First-principles data

BeCdTe2 in Cm, monoclinic / r2SCAN+rVV10 / mean Bader basin volume (Cd) 23.5 Å³ / mean Bader basin volume (Be) 3.2 Å³ / mean Bader basin volume (Te) 42.4 Å³
CuSrAs2 in I4/mmm, tetragonal / r2SCAN / mean Bader basin volume (Sr) 18.9 Å³ / mean Bader basin volume (Cu) 13.4 Å³ / mean Bader basin volume (As) 27.1 Å³
Ga3La2Si in Fmmm, orthorhombic / r2SCAN / mean Bader basin volume (La) 23.9 Å³ / mean Bader basin volume (Ga) 22.3 Å³ / mean Bader basin volume (Si) 24.2 Å³
Hg2GaBr in P21/m / r2SCAN+rVV10 / mean Bader basin volume (Hg) 26.6 Å³ / mean Bader basin volume (Ga) 20.5 Å³ / mean Bader basin volume (Br) 31.6 Å³
Ga4Au8La in I4/mmm, tetragonal / r2SCAN / mean Bader basin volume (La) 20.4 Å³ / mean Bader basin volume (Au) 20.5 Å³ / mean Bader basin volume (Ga) 13.0 Å³
KBaYB6O12 in R3 / r2SCAN / mean Bader basin volume (K) 20.1 Å³ / mean Bader basin volume (Ba) 24.9 Å³ / mean Bader basin volume (Y) 12.5 Å³ / mean Bader basin volume (B) 1.6 Å³ / mean Bader basin volume (O) 16.3 Å³
Mn2HPO3F2 in Pnma, orthorhombic / r2SCAN+U / mean Bader basin volume (Mn) 10.2 Å³ / mean Bader basin volume (H) 9.0 Å³ / mean Bader basin volume (P) 3.7 Å³ / mean Bader basin volume (O) 15.4 Å³ / mean Bader basin volume (F) 14.1 Å³
Ir6Ca3P5 in Pmmn, orthorhombic / r2SCAN / mean Bader basin volume (Ca) 12.1 Å³ / mean Bader basin volume (Ir) 19.3 Å³ / mean Bader basin volume (P) 15.7 Å³
Ni3MgSi2 in P63/mmc, hexagonal / r2SCAN / mean Bader basin volume (Mg) 5.3 Å³ / mean Bader basin volume (Ni) 13.8 Å³ / mean Bader basin volume (Si) 13.3 Å³
MnBiBa2S5 in Cmc21, orthorhombic / r2SCAN+rVV10 / mean Bader basin volume (Ba) 25.8 Å³ / mean Bader basin volume (Bi) 22.7 Å³ / mean Bader basin volume (Mn) 12.5 Å³ / mean Bader basin volume (S) 30.3 Å³
Ca7Sb3O2 in I4/mmm, tetragonal / r2SCAN / mean Bader basin volume (Ca) 14.5 Å³ / mean Bader basin volume (Sb) 52.1 Å³ / mean Bader basin volume (O) 16.3 Å³
C20H8Br2O2 in P21/c, monoclinic / r2SCAN+rVV10 / mean Bader basin volume (C) 9.8 Å³ / mean Bader basin volume (H) 6.3 Å³ / mean Bader basin volume (O) 18.6 Å³ / mean Bader basin volume (Br) 34.1 Å³
ZnAt2O6 in P21, monoclinic / r2SCAN / mean Bader basin volume (Zn) 8.8 Å³ / mean Bader basin volume (At) 16.1 Å³ / mean Bader basin volume (O) 14.4 Å³
CaPd4As2 in Cmmm / r2SCAN / mean Bader basin volume (Ca) 13.7 Å³ / mean Bader basin volume (Pd) 18.3 Å³ / mean Bader basin volume (As) 18.7 Å³
SnFe3 in I4/mmm, tetragonal / r2SCAN / mean Bader basin volume (Fe) 12.6 Å³ / mean Bader basin volume (Sn) 17.7 Å³
Ta3RuRb2O12 in R-3m, rhombohedral / r2SCAN / mean Bader basin volume (Rb) 29.8 Å³ / mean Bader basin volume (Ru) 8.8 Å³ / mean Bader basin volume (Ta) 8.9 Å³ / mean Bader basin volume (O) 15.2 Å³
Ra3IrC3N3 in P63/m, hexagonal / r2SCAN / mean Bader basin volume (Ra) 32.1 Å³ / mean Bader basin volume (Ir) 31.8 Å³ / mean Bader basin volume (C) 10.6 Å³ / mean Bader basin volume (N) 20.9 Å³
ceria (CeO2) in Fm-3m, cubic / r2SCAN / mean Bader basin volume (Ce) 15.0 Å³ / mean Bader basin volume (O) 12.6 Å³
VZnCl4 in P2/m, monoclinic / r2SCAN+U+rVV10 / mean Bader basin volume (Zn) 10.2 Å³ / mean Bader basin volume (V) 11.1 Å³ / mean Bader basin volume (Cl) 26.6 Å³
CdKSbCl6 in P312, trigonal / r2SCAN+rVV10 / mean Bader basin volume (K) 21.7 Å³ / mean Bader basin volume (Cd) 15.8 Å³ / mean Bader basin volume (Sb) 18.7 Å³ / mean Bader basin volume (Cl) 34.2 Å³
MgCaB14 in Imma, orthorhombic / r2SCAN / mean Bader basin volume (Ca) 11.6 Å³ / mean Bader basin volume (Mg) 4.4 Å³ / mean Bader basin volume (B) 8.1 Å³
HfAg3RbSe4 in P-43m, cubic / r2SCAN+rVV10 / mean Bader basin volume (Rb) 30.2 Å³ / mean Bader basin volume (Ag) 26.5 Å³ / mean Bader basin volume (Hf) 14.8 Å³ / mean Bader basin volume (Se) 36.9 Å³
CuAgF4 in P21/c, monoclinic / r2SCAN+U / mean Bader basin volume (Ag) 15.9 Å³ / mean Bader basin volume (Cu) 9.1 Å³ / mean Bader basin volume (F) 13.6 Å³
Al4Pd2La3 in C2/m, monoclinic / r2SCAN / mean Bader basin volume (La) 23.0 Å³ / mean Bader basin volume (Pd) 28.9 Å³ / mean Bader basin volume (Al) 21.1 Å³
VRb2O2F3 in Pnma, orthorhombic / r2SCAN / mean Bader basin volume (Rb) 24.1 Å³ / mean Bader basin volume (V) 6.6 Å³ / mean Bader basin volume (O) 16.3 Å³ / mean Bader basin volume (F) 14.0 Å³
Cu5InGe in P4/mmm / r2SCAN / mean Bader basin volume (Cu) 13.4 Å³ / mean Bader basin volume (In) 17.0 Å³ / mean Bader basin volume (Ge) 15.6 Å³
ScCu2S3 in C2/m, monoclinic / r2SCAN / mean Bader basin volume (Cu) 12.9 Å³ / mean Bader basin volume (Sc) 10.1 Å³ / mean Bader basin volume (S) 25.1 Å³
Bi2Pt5 in C2/c, monoclinic / r2SCAN / mean Bader basin volume (Pt) 19.3 Å³ / mean Bader basin volume (Bi) 20.8 Å³
C12H11ClN2O3 in P21 / r2SCAN+rVV10 / mean Bader basin volume (C) 9.9 Å³ / mean Bader basin volume (H) 5.2 Å³ / mean Bader basin volume (O) 16.5 Å³ / mean Bader basin volume (N) 12.7 Å³ / mean Bader basin volume (Cl) 30.4 Å³
CuRhFe in P4/nmm, tetragonal / r2SCAN / mean Bader basin volume (Fe) 10.9 Å³ / mean Bader basin volume (Rh) 15.9 Å³ / mean Bader basin volume (Cu) 11.1 Å³
Mg2Sc in C2/m, monoclinic / r2SCAN / mean Bader basin volume (Sc) 19.6 Å³ / mean Bader basin volume (Mg) 22.7 Å³
CdRa2Ge2O7 in P-421m, tetragonal / r2SCAN / mean Bader basin volume (Ra) 29.2 Å³ / mean Bader basin volume (Cd) 18.4 Å³ / mean Bader basin volume (Ge) 8.6 Å³ / mean Bader basin volume (O) 17.3 Å³